Simulation summary

At the DFT-PBEsol level, Li2CoMn3O8 (lithium cobalt manganese oxide) in R3m (+1% (0001) biaxial strain) shows a largest atomic spin magnetic moment of 2.403 μB, an energy relative to the unstrained structure of 1.799 meV atom⁻¹ and an average of the two in-plane principal stresses (tension taken as positive) of 3.095 GPa. According to PET-OMat-S (machine-learned potential), ordered W0.5Mo0.5N in P3m1 has a polycrystalline shear modulus in the Voigt-Reuss-Hill approximation of 64.60 GPa, a VRH Young's modulus of 180.0 GPa, an elastic tensor component C11 of 342.5 GPa, an elastic tensor component C12 of 228.5 GPa, an elastic tensor component C13 of 205.6 GPa and an elastic tensor component C33 of 624.0 GPa. According to DFT-r2SCAN, TiWCN in R3m (at 12 GPa) has a volume per atom of 9.7 Å^3/atom. At the DFT-PBE level, LaAgZr2O6 in P4/mmm (at 8 GPa) shows a volume per atom of 13.5 Å^3/atom. According to DFT-PBEsol, FeCoNi intermetallic in Imm2 (ε_[010] = +1%, uniaxial) has a volume per atom of 10.7 Å^3/atom. As measured, GaSb (F-43m) has a band gap of 0.75 eV (zincblende, 300 K). According to DFT-HSE06, zinc blende gallium antimonide in F-43m has a calculated smallest valence-to-conduction band gap at the same k-point of 0.682 eV. At the DFT-r2SCAN level, BeLu2P2S in P-6m2 shows a calculated band-gap energy of 1.22 eV. According to PBE+D3(BJ), Ga2TeSe in R3m (-1.5% biaxial strain in the (0001) plane) has an energy relative to the unstrained structure of 3.898 meV atom⁻¹ and an average of the two in-plane principal stresses (tension taken as positive) of -1.478 GPa. At the PBE+D4 level, a sheet of InTe (on the lattice of InSe) shows an EA of 3.73 eV. At the GW (G0W0 from PBE) level, half-Heusler YNiSb shows a calculated band-gap energy of 0.89 eV. According to HSE06@PBE, ordered NaSbTe0.5Se1.5 in Pm (-2% (001) biaxial strain) has a calculated band-gap energy of 1.27 eV. At the DFT-r2SCAN level, Cu3PS4 in Pm shows a density of states N(E) averaged over approximately E_F ± 0.2 eV of 0.385 states/eV per atom. At the SevenNet-l3i5 (machine-learned potential) level, ordered PdGe0.25Si0.75 in Pm shows a lowest optical-branch frequency at the BZ center (negative for an imaginary mode) of 59.97 1/cm. At the PBE+D3(BJ) level, a freestanding sheet of ordered In0.5Ga0.5Se shows a lowest optical-branch frequency at the BZ center (negative for an imaginary mode) of 42.15 1/cm. According to revTPSS, SrFeCO2 in P4/mmm (-4.5% [001] uniaxial strain, lateral dimensions fixed) has a net spin moment of 0.33 μB per atom. According to DFT (LDA), MoAl in Cmmm (+1.5% uniaxial strain along [100]) has a density of states N(E) averaged over approximately E_F ± 0.2 eV of 0.607 states/eV per atom. At the PBE+U level, CdV3PbO9 in Cc shows a net spin moment of 0.07 μB per atom. In experiments on PbTiO3 (P4mm), the electronic permittivity is 7 (300 K) and the refractive index is 2.668 (ceramic, at 633 nm). At the DFT-PBE level, tetragonal lead titanate shows a lowest optical-branch frequency at the BZ center (negative for an imaginary mode) of 94.91 1/cm, a mean electronic dielectric constant ε_∞ of 6.149, a zero-frequency electronic refractive index (directional average) of 2.480 and a n_e − n_o of -0.065. At the DFT (LDA) level, ordered W0.25Mo0.75S0.25Te1.75 in Pm ([010], [001] shear strain component = +2.25%) shows a density of states N(E) averaged over approximately E_F ± 0.4 eV of 0.347 states/eV per atom. At the MACE-MPA-0 (machine-learned potential) level, 1H-CaAlSi (+1.5% (0001) biaxial strain) shows a lowest optical-branch frequency at the BZ center (negative for an imaginary mode) of 93.41 1/cm. According to PBE+D3(BJ), ordered In0.5Ga0.25Al0.25N in P3m1 (ordering with P3m1 symmetry, 10% of pairs unlike) (remark: doubtful: it includes the strain energy of another functional's geometry) has a formation energy from the elements of -0.42 eV atom⁻¹. At the GW (G0W0 from PBE) level, ordered Sn0.5Ge0.5O in Cmc21 shows a calculated smallest valence-to-conduction band gap at the same k-point of 2.673 eV. At the r²SCAN+D3(BJ) level, W3MoSe2Te6 in Pm (-4.5% biaxial strain in the (001) plane, other dimensions held) shows a mean distance to the closest neighbouring atom of 2.643 angstrom, a distance from tellurium to the closest atom in its first coordination shell of 2.678 angstrom and a longest Te–X distance (X = first-shell neighbor) of 2.759 angstrom. According to DFT-PBEsol, tetragonal lithium indium oxide (+3% (001) biaxial strain) has an energy relative to the unstrained structure of 12.05 meV atom⁻¹ and an average of the two in-plane principal stresses (tension taken as positive) of 5.830 GPa.